Calculations on the neutral cadmium vacancy in CdSTe2Zn2 (#156) (cell size N_atoms = 24) with r²SCAN yield an average displacement of first-nearest-neighbor atoms away from the defect site of -0.091 angstrom and a max. displacement of host atoms of 0.214 angstrom. With r²SCAN, we obtain for a neutral Ru vacancy in YRuP (P-62m) (27-atom cell) an average displacement of first-nearest-neighbor atoms away from the defect site of 0.000 angstrom and a max. displacement of host atoms of 0.144 angstrom. Calculations on the neutral gallium vacancy (site 2 of 3) in Ga8RhSc2 (#65) (cell size N_atoms = 33) with r²SCAN yield an average displacement of first-nearest-neighbor atoms away from the defect site of -0.047 angstrom and a max. displacement of host atoms of 0.111 angstrom. With r²SCAN, we obtain for the neutral indium vacancy (site 2 of 2) in AgAu15In4 (#123) (cell size N_atoms = 40) an average displacement of first-nearest-neighbor atoms away from the defect site of -0.066 angstrom and a max. displacement of host atoms of 0.110 angstrom. With r²SCAN, we obtain for neutral copper on the platinum site (site 2 of 4) in Cu4Pt7 (#2) (cell size N_atoms = 33) an average displacement of first-nearest-neighbor atoms away from the defect site of -0.030 angstrom and a max. displacement of host atoms of 0.068 angstrom. With r²SCAN, we obtain for a neutral Cs vacancy in Cs2Zn3S4 (Ibam) (36-atom cell) an average displacement of first-nearest-neighbor atoms away from the defect site of -0.045 angstrom and a max. displacement of host atoms of 0.362 angstrom. With r²SCAN, we obtain for a neutral Nb vacancy in Nb2Rh2InSb (I-42d) (24-atom cell) an average displacement of first-nearest-neighbor atoms away from the defect site of 0.072 angstrom and a max. displacement of host atoms of 0.110 angstrom. With HSE, we obtain for the neutral tellurium vacancy (next to 1 Pt and 2 Sn) in PtS6Sn3Te2 (#8) (cell size N_atoms = 24) an average displacement of first-nearest-neighbor atoms away from the defect site of 0.040 angstrom and a max. displacement of host atoms of 0.729 angstrom. Calculations on the neutral arsenic vacancy (site 1 of 4) in Al6As7Ga (#119) (cell size N_atoms = 28) with r²SCAN yield an average displacement of first-nearest-neighbor atoms away from the defect site of -0.161 angstrom and a max. displacement of host atoms of 0.863 angstrom. Calculations on a neutral Hf vacancy (site 6 of 7) in Hf7TaC6N2 (Cm) (48-atom cell) with r²SCAN yield an average displacement of first-nearest-neighbor atoms away from the defect site of 0.106 angstrom and a max. displacement of host atoms of 0.118 angstrom. With GGA-PBEsol, we obtain for a neutral Rh vacancy in BaRh2Zn2 (I4/mmm) (25-atom cell) an average displacement of first-nearest-neighbor atoms away from the defect site of -0.169 angstrom and a max. displacement of host atoms of 0.205 angstrom. With r2SCAN+rVV10, we obtain for the neutral tellurium vacancy in ordered MoS0.5SeTe0.5 (#160) (cell size N_atoms = 24) an average displacement of first-nearest-neighbor atoms away from the defect site of -0.077 angstrom and a max. displacement of host atoms of 0.099 angstrom. Calculations on the neutral carbon vacancy in AlC2Zr5 (#187) (cell size N_atoms = 32) with r²SCAN yield an average displacement of first-nearest-neighbor atoms away from the defect site of 0.068 angstrom and a max. displacement of host atoms of 0.070 angstrom. With r²SCAN, we obtain for neutral gallium on the hafnium site in Ga5Hf2Mo (#139) (cell size N_atoms = 32) an average displacement of first-nearest-neighbor atoms away from the defect site of -0.040 angstrom and a max. displacement of host atoms of 0.260 angstrom. Calculations on a neutral Rh vacancy (site 1 of 2) in BaRh2Si9 (P-1) (48-atom cell) with r²SCAN yield an average displacement of first-nearest-neighbor atoms away from the defect site of -0.040 angstrom and a max. displacement of host atoms of 0.217 angstrom. Calculations on neutral indium on the copper site (site 2 of 4) in Cu8HfIn3 (#1) (cell size N_atoms = 36) with r²SCAN yield an average displacement of first-nearest-neighbor atoms away from the defect site of 0.095 angstrom and a max. displacement of host atoms of 0.123 angstrom. Calculations on neutral lanthanum on the gold site in AuCaCuLa (#216) (cell size N_atoms = 32) with r²SCAN yield an average displacement of first-nearest-neighbor atoms away from the defect site of 0.179 angstrom and a max. displacement of host atoms of 0.241 angstrom. Calculations on neutral hafnium on the tantalum site (site 1 of 3) in C8HfTa3V4 (#6) (cell size N_atoms = 32) with r²SCAN yield an average displacement of first-nearest-neighbor atoms away from the defect site of 0.038 angstrom and a max. displacement of host atoms of 0.046 angstrom. With r²SCAN, we obtain for a neutral Au vacancy (next to 4 Ag and 8 Au) in Au3Ag (Cmmm) (32-atom cell) an average displacement of first-nearest-neighbor atoms away from the defect site of -0.049 angstrom and a max. displacement of host atoms of 0.059 angstrom. Calculations on the neutral arsenic vacancy in AsBaNb (#129) (cell size N_atoms = 48) with r²SCAN yield an average displacement of first-nearest-neighbor atoms away from the defect site of -0.032 angstrom and a max. displacement of host atoms of 0.039 angstrom. Calculations on the neutral scandium vacancy (site 2 of 2) in BiSc2Se (#160) (cell size N_atoms = 28) with r²SCAN yield an average displacement of first-nearest-neighbor atoms away from the defect site of 0.020 angstrom and a max. displacement of host atoms of 0.076 angstrom. Calculations on a neutral N-on-P antisite in In3N2P (Cc) (36-atom cell) with r²SCAN yield an average displacement of first-nearest-neighbor atoms away from the defect site of -0.265 angstrom and a max. displacement of host atoms of 0.295 angstrom. Calculations on neutral indium on the copper site in CaCuIn4 (#11) (cell size N_atoms = 24) with GGA-PBEsol yield an average displacement of first-nearest-neighbor atoms away from the defect site of 0.209 angstrom and a max. displacement of host atoms of 0.250 angstrom. With r²SCAN, we obtain for a neutral Cu-on-Sc antisite (next to 3 Cu, 4 Ni and 1 Pd) in Sc4PdNi2Cu (R-3m) (32-atom cell) an average displacement of first-nearest-neighbor atoms away from the defect site of 0.009 angstrom and a max. displacement of host atoms of 0.121 angstrom. Calculations on neutral aluminum on the titanium site (site 2 of 2) in ordered Ti2Ga0.5Al0.5N (#187) (cell size N_atoms = 32) with r²SCAN yield an average displacement of first-nearest-neighbor atoms away from the defect site of -0.050 angstrom and a max. displacement of host atoms of 0.051 angstrom. Calculations on neutral gallium on the indium site in ordered In0.125Ga0.25Al0.625N (#156) (cell size N_atoms = 64) with r²SCAN yield an average displacement of first-nearest-neighbor atoms away from the defect site of -0.144 angstrom and a max. displacement of host atoms of 0.189 angstrom. With r²SCAN, we obtain for the neutral oxygen vacancy (next to 1 Fe and 1 Hf) in Ba3Fe2HfO9 (#164) (cell size N_atoms = 30) an average displacement of first-nearest-neighbor atoms away from the defect site of 0.217 angstrom and a max. displacement of host atoms of 0.220 angstrom. With r²SCAN, we obtain for the neutral niobium vacancy (next to 7 Al, 5 Co and 4 Nb) in AlCoNb (#38) (cell size N_atoms = 36) an average displacement of first-nearest-neighbor atoms away from the defect site of -0.014 angstrom and a max. displacement of host atoms of 0.221 angstrom. With r²SCAN, we obtain for the neutral cobalt vacancy (next to 6 Ga and 3 Hf) in Co2Ga4Hf3 (#143) (cell size N_atoms = 27) an average displacement of first-nearest-neighbor atoms away from the defect site of 0.013 angstrom and a max. displacement of host atoms of 0.066 angstrom. With r²SCAN, we obtain for neutral antimony on the iridium site in IrLaOSb (#129) (cell size N_atoms = 32) an average displacement of first-nearest-neighbor atoms away from the defect site of 0.312 angstrom and a max. displacement of host atoms of 0.336 angstrom. Calculations on neutral hafnium on the rhodium site in BHf3Ni2Rh3 (#189) (cell size N_atoms = 27) with r²SCAN yield an average displacement of first-nearest-neighbor atoms away from the defect site of 0.066 angstrom and a max. displacement of host atoms of 0.217 angstrom. Calculations on the neutral palladium vacancy (site 1 of 4) in ordered Ba0.25Ca0.75Pd2 (#156) (cell size N_atoms = 36) with r²SCAN yield an average displacement of first-nearest-neighbor atoms away from the defect site of -0.039 angstrom and a max. displacement of host atoms of 0.055 angstrom.